First-principles data

monoclinic Cr₂V₃W₆ (C2/m) by r²SCAN => average volume of vanadium atoms by Bader partitioning 10.7 Å^3, average volume of tungsten atoms by Bader partitioning 17.3 Å^3, average volume of chromium atoms by Bader partitioning 12.7 Å^3
tetragonal C₂RuSc₂ (P4/mbm) by r²SCAN => average volume of scandium atoms by Bader partitioning 9.0 Å^3, average volume of ruthenium atoms by Bader partitioning 16.9 Å^3, average volume of carbon atoms by Bader partitioning 11.1 Å^3
monoclinic CaO₆PtTl₂ (P2₁/c) by r²SCAN => average volume of thallium atoms by Bader partitioning 16.7 Å^3, average volume of calcium atoms by Bader partitioning 11.3 Å^3, average volume of platinum atoms by Bader partitioning 11.9 Å^3, average volume of oxygen atoms by Bader partitioning 12.2 Å^3
Ba3As2O6 (P-1) by r²SCAN => average volume of barium atoms by Bader partitioning 24.6 Å^3, average volume of arsenic atoms by Bader partitioning 18.7 Å^3, average volume of oxygen atoms by Bader partitioning 16.1 Å^3
orthorhombic N₅Sc₄Ta (Immm) by r²SCAN => average volume of scandium atoms by Bader partitioning 8.6 Å^3, average volume of tantalum atoms by Bader partitioning 11.2 Å^3, average volume of nitrogen atoms by Bader partitioning 13.0 Å^3
Y3ZnAl2 (P4/mmm) by r²SCAN => average volume of yttrium atoms by Bader partitioning 17.7 Å^3, average volume of zinc atoms by Bader partitioning 26.3 Å^3, average volume of aluminum atoms by Bader partitioning 29.9 Å^3
Ag2HfF6 (C2/c) by r²SCAN => average volume of silver atoms by Bader partitioning 18.2 Å^3, average volume of hafnium atoms by Bader partitioning 9.1 Å^3, average volume of fluorine atoms by Bader partitioning 11.9 Å^3
Yb2RhOsO6 (C2/m) by r²SCAN => average volume of ytterbium atoms by Bader partitioning 13.2 Å^3, average volume of rhodium atoms by Bader partitioning 12.2 Å^3, average volume of osmium atoms by Bader partitioning 11.6 Å^3, average volume of oxygen atoms by Bader partitioning 11.1 Å^3